Calculated properties

ordered FeGe₀.₂Si₀.₈ (P2₁2₁2₁, No. 19) by r2SCAN -> bulk modulus B_0 182 GPa
Mg2Zn2SiN4 (Pbca), no spin by r2SCAN -> calculated band gap 1.31 eV
V₂MoO₇ (P2₁/c, No. 14) by r2SCAN+U+rVV10 -> maximum local magnetic moment 0.80 Bohr magnetons, volume magnetization μ_0M 0.00 T, energetic preference for ferromagnetism over the lowest-lying alternative ordering -3 meV per magnetic atom
FePd₇ (I4/mmm, No. 139) by r2SCAN -> G-modulus 66 GPa, Young modulus 177 GPa
Ti₂Zn₃Si (P-1, No. 2) by r2SCAN -> ρ 6.01 g/cc, decomposition energy ΔE_d (compound minus competing phases) 57 meV atom⁻¹, cohesive energy 3.45 eV atom⁻¹, Fermi-level density of states 0.38 per eV per atom
NiMo₂Cl₈ (C2/m, No. 12) by r2SCAN+U+rVV10 -> calculated band gap 1.52 eV
BaOsO₃ (P6₃/mmc, No. 194) by PBEsol -> G-modulus 49 GPa, Young modulus 133 GPa
ScVGe (P4/nmm, No. 129) by r2SCAN (remark: the magnetic order is undecided) -> absolute value of the spin polarization at E_F 36 %
ScWO3 (R-3) by r2SCAN+U -> maximum local magnetic moment 1.45 Bohr magnetons, volume magnetization μ_0M 0.00 T, energetic preference for ferromagnetism over the lowest-lying alternative ordering -278 meV per magnetic atom
BaMnSc₂S₅ (P2₁/m, No. 11) by r2SCAN -> net spin moment 0.00 μB per atom
Sr2Mg3O5 (P-1) by r2SCAN -> E_f -2.85 eV atom⁻¹
Ba₂SrFeN₃ (P6₁, No. 169) by r2SCAN -> maximum local magnetic moment 1.60 Bohr magnetons, volume magnetization μ_0M 0.00 T, energetic preference for ferromagnetism over the lowest-lying alternative ordering -55 meV per magnetic atom
Ge₂TcO₆ (P-31m, No. 162) by r2SCAN -> net spin moment 0.00 μB per atom
LaAgRuO₄ (P1, No. 1) by r2SCAN+U -> E_f -1.88 eV atom⁻¹
ScSiO₃ (C2/m, No. 12) by r2SCAN -> net spin moment 0.00 μB per atom
Cu₉Mg₈Fe₃Sb₄O₂₇ (P1, No. 1) by r2SCAN+U -> E_f -1.85 eV atom⁻¹
LiMg₂CoFeS₅ (P1, No. 1) by r2SCAN -> average volume per atom 20.6 Å3/atom
Ni₂TaSi (I4/mmm, No. 139) by r2SCAN -> net spin moment 0.00 μB per atom
Zr₁₀MoBi₅ (I422, No. 97) by PBEsol+DMFT at 600 K with a fixed double counting -> magnetic-ion PDOS normalized to the total DOS at the poorer DMFT gap edge (0 when the gap is absent or determined by a wide band) 0.00 %
ordered In₀.₅Al₀.₅F₂ (P4/mbm, No. 127) by r2SCAN+rVV10 -> bulk modulus B_0 60 GPa
Ti₄Fe₃CoSb₄ (P-43m, No. 215) by r2SCAN -> net spin moment 0.25 μB per atom
SrAg₅Bi₃ (P3, No. 143) by r2SCAN -> average volume per atom 25.6 Å3/atom
(100)-oriented MgCoNi surface (Imma, No. 74) by r2SCAN -> specific surface energy 1.97 J m-2
aluminum orthoborate (Pbcn, No. 60) by HSE06 -> calculated minimum direct band gap 8.01 eV
WC-type ruthenium monoboride, non-spin-polarized by r2SCAN -> average volume per atom 10.1 Å3/atom
MgCN2 (Pnma), (011) surface by r2SCAN+rVV10 -> specific surface energy 0.73 J m-2
(215)-oriented Ga₂Ge₂Te surface (I4₁/amd, No. 141) by r2SCAN -> specific surface energy 0.72 J m-2
Ge4Se3S (P-1) by the RPA on a reaction (on r2SCAN's orbitals) -> reaction energy ΔE_r for liberating Se(s) at the RPA level 0.31 eV per Se atom
ZrMoN (P4/mmm, No. 123) by r2SCAN -> net spin moment 0.00 μB per atom
iridium diselenide (P-1, No. 2), non-spin-polarized by r2SCAN+rVV10 -> E_f -0.35 eV atom⁻¹
MnCoGe2 (Cmcm) by r2SCAN -> ρ 7.51 g/cc, decomposition energy ΔE_d (compound minus competing phases) 166 meV atom⁻¹, cohesive energy 3.94 eV atom⁻¹, Fermi-level density of states 0.33 per eV per atom
Ni3BiN (I-4m2) by r2SCAN+rVV10 -> average volume per atom 15.4 Å3/atom